First-principles data

monoclinic ZrO2 (P21/c), fluorine replacing oxygen adjacent to germanium replacing zirconium, charge 0, spin 1/2, on the O site with 3 Zr at a mean 2.09 Å, about C1 symmetry, nucleus: Zr with 7 O at 2.06 to 2.28 Å, 3.74 Å from the atom with the most spin; hybrid DFT (HSE06) (remark: this charge is never the stable one; the isotropic part lacks core polarization); axial ⁹¹Zr hyperfine coupling b (A∥ = a + 2b): -0.66 MHz